Relaxed structures from a DFT study of Ge on In's site at the In core of the perfect 60° dislocation in InP (F-43m)

They can include metastable forms and reference structures, such as a clean host or a free molecule. Learned potentials proposed many of the starting structures, and made any amorphous part.

The defect in the dipole's cell (GeIn287P288, charge +1), relaxed in r2SCAN:
576
Lattice="19.6787 -20.5315 -0.9592 23.5939 20.5315 0.4259 0 0 16.707" pbc="T T T"
P 25.76 -0.474 -0.334
P 23.942 -3.842 -0.062
In 19.055 -2.971 -0.067
In 26.352 -2.989 -0.057
P 16.714 -3.876 0.04
P 21.717 -7.249 0.124
P 29.091 -7.181 0.134
In 24.122 -6.402 0.091
P 31.587 -3.572 0.081
P 21.505 -17.53 0.213
In 23.968 -16.652 0.205
P 24.133 -14.084 0.225
In 26.581 -13.252 0.229
P 26.641 -10.663 0.191
In 21.78 -9.809 0.201
In 29.075 -9.8 0.216
In 16.91 -6.413 0.209
In 31.518 -6.236 0.19
P 11.416 -0.625 0.237
In 16.813 -16.667 0.277
P 16.948 -14.117 0.341
In 19.347 -13.231 0.265
P 19.38 -10.677 0.263
In 14.624 -9.839 0.401
P 14.552 -7.312 0.411
In 34.203 -2.948 0.384
P 12.242 -10.704 0.54
In 12.06 -3.077 0.457
In 9.826 -6.608 0.646
P 42.111 -0.459 0.587
In 37.555 0.436 0.625
P 35.094 -0.483 0.671
P 7.41 -7.324 0.771
P 9.8 -4.121 0.804
P 38.001 2.963 0.779
In 5.351 -2.928 0.934
In 35.854 7.316 0.898
In 33.409 4.114 0.96
P 33.424 6.604 1.008
P 6.03 -0.443 1.142
In 1.301 0.47 1.109
P 31.047 3.191 1.15
In 31.016 10.695 1.114
In 8.566 0.389 1.165
P 9.208 2.902 1.194
In 28.657 7.357 1.202
P 28.621 9.878 1.22
Ge 31.532 0.915 1.257
In 11.792 3.607 1.277
P 11.771 6.255 1.255
P 26.309 6.432 1.311
In 14.186 7.206 1.32
P 14.207 9.824 1.255
P 21.484 9.815 1.344
In 16.642 10.669 1.324
In 23.88 10.697 1.314
P 16.722 13.256 1.324
P 23.948 13.253 1.349
In 26.343 14.156 1.302
P 16.856 2.956 1.442
In 26.449 3.893 1.353
P 19.114 6.391 1.383
In 21.516 7.254 1.373
In 19.168 14.09 1.366
P 19.392 16.657 1.433
P 26.538 16.704 1.397
In 21.852 17.548 1.44
P 14.923 -0.552 1.466
P 24.114 2.966 1.472
In 19.261 3.825 1.474
In 17.264 0.406 1.629
P 22.176 -0.457 1.725
P 29.541 -0.248 1.683
In 24.537 0.436 1.724
P 20.289 -3.844 2.041
In 22.67 -2.984 2.001
P 27.727 -3.732 2.064
In 15.502 -3 2.11
In 30.171 -2.808 2.097
P 25.398 -7.213 2.189
In 20.491 -6.395 2.206
In 27.822 -6.334 2.204
In 20.353 -16.65 2.308
P 20.523 -14.092 2.347
In 22.943 -13.219 2.313
P 23 -10.651 2.29
P 30.275 -10.722 2.316
In 25.423 -9.795 2.272
P 18.112 -7.272 2.296
P 32.729 -7.165 2.301
P 17.928 -17.566 2.356
In 15.796 -13.233 2.439
In 18.188 -9.818 2.355
P 15.804 -10.696 2.476
In 13.363 -6.471 2.513
In 35.199 -6.394 2.451
P 13.221 -3.952 2.523
P 35.376 -3.811 2.506
In 11.051 -9.898 2.646
In 37.895 -3.004 2.566
In 33.961 0.714 2.612
P 11.016 -7.393 2.716
P 38.552 -0.495 2.731
In 41.011 0.438 2.696
In 6.284 -6.434 2.878
In 8.771 -3.169 2.921
In 36.917 3.915 2.869
P 6.369 -3.901 3.004
P 34.499 3.158 3.002
P 36.997 6.44 2.966
In 32.251 7.393 3.128
P 2.432 -0.426 3.191
In 4.906 0.467 3.225
P 32.218 9.9 3.188
P 9.519 -0.727 3.286
P 5.47 2.997 3.25
In 7.984 3.8 3.277
In 29.892 4.034 3.285
P 8.1 6.386 3.281
P 29.873 6.545 3.27
In 10.566 7.186 3.33
In 13.002 10.739 3.328
In 27.443 10.734 3.318
In 13.557 0.26 3.431
P 13.136 2.843 3.388
P 15.451 6.37 3.425
In 25.109 7.287 3.407
P 17.861 9.811 3.418
P 25.067 9.835 3.395
In 20.28 10.666 3.434
P 27.48 13.269 3.378
In 22.778 14.114 3.445
P 27.617 3.033 3.47
In 15.553 3.782 3.5
In 22.897 3.847 3.548
P 22.734 6.4 3.465
In 17.873 7.233 3.462
P 20.361 13.233 3.452
P 23.002 16.671 3.519
In 25.426 17.59 3.498
P 20.52 2.97 3.58
P 18.547 -0.454 3.761
P 25.844 -0.442 3.813
In 20.918 0.427 3.774
In 28.171 0.557 3.751
P 23.952 -3.83 4.111
In 19.055 -2.971 4.108
In 26.362 -2.967 4.118
P 16.714 -3.876 4.216
P 21.721 -7.245 4.299
P 29.089 -7.18 4.309
In 24.127 -6.394 4.264
P 31.568 -3.563 4.257
P 21.508 -17.53 4.389
In 16.786 -16.675 4.443
In 23.969 -16.652 4.381
P 24.134 -14.084 4.4
In 26.581 -13.252 4.404
In 19.34 -13.234 4.439
P 19.38 -10.678 4.438
P 26.642 -10.663 4.366
In 21.78 -9.807 4.375
In 29.076 -9.799 4.389
In 16.91 -6.412 4.384
In 31.513 -6.226 4.361
P 11.417 -0.624 4.416
P 16.941 -14.123 4.515
In 14.625 -9.839 4.577
P 14.553 -7.312 4.587
In 12.061 -3.076 4.634
In 34.163 -2.877 4.572
P 12.245 -10.706 4.716
In 9.827 -6.607 4.823
P 42.133 -0.47 4.766
P 34.804 -0.349 4.77
In 37.352 0.451 4.765
P 7.411 -7.321 4.948
P 37.967 2.954 4.942
P 9.802 -4.121 4.981
In 5.351 -2.929 5.112
In 33.438 4.07 5.146
In 35.858 7.313 5.073
P 33.443 6.573 5.188
P 6.026 -0.443 5.32
In 8.563 0.389 5.343
In 1.313 0.47 5.286
P 31.095 3.18 5.322
In 31.016 10.698 5.293
P 9.207 2.902 5.371
P 11.77 6.255 5.431
In 28.658 7.364 5.367
P 14.206 9.825 5.432
P 28.62 9.884 5.393
In 11.792 3.607 5.454
P 26.312 6.433 5.493
In 14.185 7.207 5.496
P 21.486 9.815 5.523
In 16.642 10.669 5.5
In 23.883 10.696 5.492
P 16.724 13.255 5.5
P 23.948 13.252 5.527
In 19.17 14.089 5.543
In 26.344 14.151 5.483
P 14.925 -0.551 5.644
P 16.86 2.957 5.62
In 26.432 3.892 5.567
P 19.117 6.391 5.561
In 21.519 7.253 5.554
P 19.393 16.653 5.609
P 26.538 16.701 5.576
In 21.852 17.542 5.615
P 24.102 2.96 5.652
In 19.267 3.826 5.651
In 17.267 0.406 5.807
P 22.187 -0.457 5.887
P 29.324 -0.422 5.894
In 24.555 0.43 5.863
P 20.289 -3.843 6.215
P 27.683 -3.802 6.243
In 22.671 -2.984 6.174
In 15.503 -3 6.286
In 30.121 -2.903 6.291
In 31.384 0.873 6.325
In 25.411 -9.816 6.448
P 25.374 -7.24 6.366
In 20.493 -6.394 6.38
In 27.796 -6.381 6.383
P 17.916 -17.568 6.519
In 20.342 -16.655 6.478
P 20.516 -14.098 6.521
In 22.936 -13.228 6.488
P 22.989 -10.662 6.465
P 30.274 -10.721 6.49
In 18.192 -9.814 6.53
P 18.114 -7.268 6.472
P 32.727 -7.158 6.473
In 15.807 -13.224 6.616
In 35.196 -6.381 6.616
P 15.809 -10.689 6.653
In 13.364 -6.471 6.689
P 13.222 -3.952 6.699
P 35.377 -3.795 6.656
In 37.894 -2.991 6.736
In 11.052 -9.898 6.821
P 38.504 -0.473 6.829
In 40.975 0.439 6.833
P 11.017 -7.393 6.892
In 34.032 0.692 7.026
In 6.284 -6.435 7.056
In 8.772 -3.17 7.098
In 36.949 3.932 7.054
P 37.013 6.455 7.145
P 6.37 -3.902 7.181
P 34.558 3.167 7.201
In 32.26 7.386 7.292
P 2.429 -0.426 7.375
In 4.904 0.467 7.405
P 5.469 2.997 7.428
In 29.904 4.081 7.396
P 29.865 6.581 7.448
P 32.222 9.895 7.361
P 9.52 -0.728 7.462
In 7.983 3.8 7.454
P 8.099 6.386 7.457
In 10.565 7.187 7.505
In 13.001 10.744 7.503
In 27.449 10.722 7.503
In 13.557 0.26 7.607
P 13.137 2.842 7.564
P 27.646 3.013 7.646
P 15.45 6.37 7.6
P 22.74 6.396 7.645
In 17.872 7.234 7.639
In 25.115 7.287 7.589
P 17.86 9.812 7.595
P 25.069 9.835 7.575
In 20.279 10.668 7.611
P 20.36 13.235 7.631
P 27.483 13.26 7.558
In 22.776 14.115 7.623
In 15.553 3.782 7.676
In 22.898 3.841 7.734
P 22.999 16.672 7.7
In 25.422 17.59 7.674
P 20.521 2.967 7.759
P 18.558 -0.452 7.936
In 20.935 0.426 7.947
In 28.055 0.494 7.939
P 25.748 -0.478 8.007
P 23.934 -3.848 8.29
In 19.057 -2.97 8.284
In 26.343 -2.995 8.294
In 24.116 -6.408 8.443
P 16.715 -3.874 8.393
P 31.573 -3.573 8.439
P 26.639 -10.67 8.543
P 21.712 -7.253 8.476
P 29.088 -7.192 8.487
In 31.513 -6.234 8.54
P 21.497 -17.531 8.562
In 16.808 -16.671 8.623
In 23.961 -16.655 8.556
P 24.129 -14.088 8.576
In 26.578 -13.257 8.581
In 19.345 -13.234 8.617
P 19.378 -10.679 8.615
In 21.778 -9.813 8.553
In 29.074 -9.808 8.567
In 16.912 -6.411 8.56
P 11.417 -0.625 8.591
P 16.949 -14.12 8.692
In 34.194 -2.907 8.749
In 14.627 -9.836 8.753
P 14.555 -7.309 8.764
In 12.061 -3.077 8.81
P 12.247 -10.701 8.892
P 42.087 -0.453 8.93
In 9.827 -6.609 8.999
P 35.032 -0.439 9.025
In 37.481 0.44 8.958
P 7.411 -7.326 9.125
P 38.004 2.959 9.124
P 9.801 -4.122 9.158
In 35.861 7.318 9.246
In 5.352 -2.929 9.287
In 33.443 4.082 9.306
P 33.444 6.583 9.364
P 6.031 -0.443 9.495
In 8.566 0.389 9.519
In 1.284 0.47 9.457
P 9.207 2.903 9.547
P 31.082 3.212 9.465
In 31.018 10.691 9.467
In 11.792 3.607 9.63
P 11.77 6.256 9.606
In 28.668 7.344 9.568
P 14.206 9.827 9.606
P 28.625 9.869 9.582
In 26.456 3.882 9.732
P 19.116 6.389 9.735
P 26.317 6.424 9.674
In 14.185 7.208 9.671
In 21.518 7.252 9.727
P 21.485 9.814 9.697
In 16.639 10.677 9.674
In 23.882 10.696 9.668
P 16.717 13.267 9.672
P 23.949 13.252 9.702
In 19.164 14.098 9.718
In 26.344 14.153 9.656
P 26.539 16.702 9.75
P 14.926 -0.552 9.819
P 16.858 2.956 9.796
P 24.118 2.96 9.835
In 19.263 3.824 9.827
P 19.383 16.666 9.785
In 21.845 17.551 9.792
In 17.27 0.405 9.981
P 22.175 -0.46 10.08
P 29.309 -0.428 10.062
In 24.539 0.428 10.075
In 31.422 0.839 10.269
P 20.285 -3.846 10.394
P 27.675 -3.81 10.419
In 22.666 -2.987 10.353
P 25.371 -7.245 10.543
In 15.503 -3 10.463
In 30.109 -2.904 10.458
P 22.988 -10.664 10.643
In 25.41 -9.82 10.625
P 18.111 -7.27 10.65
In 20.49 -6.396 10.559
In 27.792 -6.389 10.557
P 17.923 -17.566 10.707
In 20.349 -16.655 10.66
P 20.518 -14.098 10.7
In 22.937 -13.23 10.666
P 30.273 -10.727 10.669
In 18.192 -9.815 10.708
P 32.725 -7.169 10.652
In 15.809 -13.224 10.79
P 15.809 -10.689 10.829
In 35.194 -6.393 10.803
In 13.364 -6.471 10.866
P 13.222 -3.952 10.877
P 35.37 -3.807 10.859
In 37.889 -2.999 10.922
In 11.052 -9.899 10.997
In 40.992 0.44 11.043
P 11.017 -7.394 11.069
P 38.524 -0.484 11.064
In 34.018 0.687 11.103
In 6.284 -6.433 11.23
In 36.951 3.934 11.217
In 8.772 -3.17 11.274
P 37.015 6.456 11.318
P 6.369 -3.9 11.357
P 34.563 3.156 11.358
P 2.426 -0.424 11.537
In 32.261 7.385 11.468
P 32.221 9.893 11.54
P 9.52 -0.728 11.639
In 4.902 0.467 11.575
P 5.467 2.996 11.602
In 7.982 3.798 11.63
In 29.933 4.01 11.6
P 8.098 6.383 11.634
P 29.886 6.526 11.645
P 13.135 2.842 11.741
In 10.565 7.183 11.683
In 13 10.736 11.68
In 27.444 10.732 11.674
P 27.48 13.267 11.733
In 13.558 0.26 11.783
P 27.652 3.008 11.835
P 15.449 6.37 11.776
P 22.735 6.398 11.82
In 17.871 7.234 11.812
In 25.11 7.286 11.761
P 17.859 9.812 11.766
P 25.067 9.834 11.75
In 20.278 10.668 11.784
P 20.359 13.235 11.801
In 22.776 14.116 11.796
In 25.425 17.591 11.848
P 20.519 2.968 11.935
In 15.552 3.782 11.852
In 22.896 3.844 11.905
P 23.001 16.674 11.868
P 18.548 -0.455 12.116
In 20.919 0.426 12.13
In 28.121 0.505 12.141
P 25.797 -0.463 12.199
P 23.937 -3.844 12.467
In 19.055 -2.972 12.463
In 26.346 -2.989 12.472
In 24.118 -6.406 12.619
P 16.714 -3.876 12.571
P 31.55 -3.591 12.614
P 21.507 -17.53 12.742
In 23.968 -16.654 12.734
P 26.638 -10.672 12.721
In 21.778 -9.812 12.73
In 29.073 -9.813 12.745
P 21.713 -7.252 12.654
P 29.082 -7.198 12.664
In 16.91 -6.412 12.738
In 31.507 -6.249 12.717
In 16.805 -16.67 12.804
P 24.132 -14.088 12.754
In 26.579 -13.258 12.759
In 19.345 -13.234 12.795
P 19.378 -10.679 12.792
P 11.418 -0.624 12.768
P 16.945 -14.119 12.871
In 14.626 -9.838 12.929
P 14.553 -7.311 12.941
In 34.146 -2.93 12.938
In 12.061 -3.076 12.987
P 12.246 -10.705 13.069
P 42.132 -0.468 13.108
In 9.827 -6.607 13.175
P 34.883 -0.409 13.2
In 37.432 0.46 13.151
P 7.41 -7.321 13.3
P 9.802 -4.121 13.335
P 37.985 2.969 13.304
In 35.864 7.315 13.42
In 5.35 -2.928 13.464
In 33.461 4.073 13.458
P 33.447 6.573 13.538
In 1.313 0.47 13.634
In 31.015 10.699 13.64
P 6.024 -0.441 13.67
In 8.562 0.388 13.695
P 9.205 2.902 13.724
P 31.148 3.105 13.687
In 28.657 7.358 13.721
P 28.621 9.88 13.75
In 11.79 3.606 13.807
P 11.769 6.254 13.785
P 26.311 6.427 13.846
In 14.184 7.205 13.849
P 14.205 9.823 13.784
In 23.88 10.699 13.842
P 16.725 13.25 13.847
In 26.342 14.155 13.833
In 26.444 3.885 13.908
P 19.113 6.392 13.912
In 21.515 7.254 13.903
P 21.483 9.816 13.873
In 16.642 10.664 13.851
P 23.947 13.255 13.878
In 19.17 14.087 13.894
P 26.537 16.705 13.927
P 14.923 -0.552 13.997
P 16.857 2.956 13.973
P 24.109 2.963 14.008
In 19.262 3.826 14.003
P 19.397 16.652 13.957
In 21.856 17.543 13.967
In 17.265 0.406 14.161
In 24.535 0.432 14.238
P 22.174 -0.46 14.254
P 29.383 -0.411 14.275
In 22.669 -2.987 14.531
P 20.287 -3.845 14.572
P 27.683 -3.801 14.595
In 15.502 -3 14.641
P 25.375 -7.24 14.72
In 20.492 -6.395 14.737
In 27.796 -6.382 14.734
In 30.122 -2.907 14.651
In 20.352 -16.653 14.836
In 22.938 -13.227 14.843
P 22.99 -10.662 14.82
P 30.273 -10.724 14.848
In 25.412 -9.816 14.802
P 18.113 -7.269 14.827
P 32.728 -7.168 14.83
P 17.926 -17.565 14.882
P 20.519 -14.096 14.878
In 18.193 -9.814 14.885
In 15.811 -13.221 14.97
P 15.808 -10.686 15.008
In 13.364 -6.471 15.043
In 35.202 -6.407 14.972
P 35.392 -3.824 15.008
In 31.365 0.916 14.987
P 13.222 -3.952 15.054
In 37.908 -3.005 15.089
In 11.053 -9.897 15.173
P 11.017 -7.392 15.246
P 38.556 -0.491 15.204
In 41.017 0.438 15.196
In 6.283 -6.434 15.408
In 34.272 0.736 15.385
In 36.973 3.945 15.414
P 6.368 -3.901 15.533
In 8.771 -3.17 15.451
P 37.011 6.464 15.501
P 34.551 3.217 15.561
In 32.258 7.399 15.631
P 2.43 -0.424 15.724
In 29.916 4.074 15.72
P 32.219 9.904 15.712
P 9.518 -0.728 15.814
In 4.905 0.468 15.757
P 5.47 2.997 15.782
In 7.983 3.799 15.809
P 8.099 6.385 15.813
P 29.873 6.571 15.802
P 13.135 2.842 15.918
In 10.565 7.185 15.861
In 25.108 7.291 15.934
P 17.859 9.81 15.947
P 25.066 9.838 15.925
In 13.001 10.736 15.859
In 27.444 10.73 15.85
P 27.48 13.266 15.909
In 13.556 0.26 15.96
P 27.658 3.006 15.99
In 15.551 3.781 16.029
P 15.449 6.369 15.954
P 22.734 6.399 15.995
In 17.871 7.233 15.992
In 20.279 10.666 15.963
P 20.36 13.233 15.982
In 22.776 14.115 15.975
In 25.424 17.593 16.027
P 20.516 2.969 16.111
In 22.892 3.845 16.082
P 23.001 16.673 16.051
P 18.55 -0.454 16.292
In 20.923 0.427 16.307
In 28.068 0.482 16.302
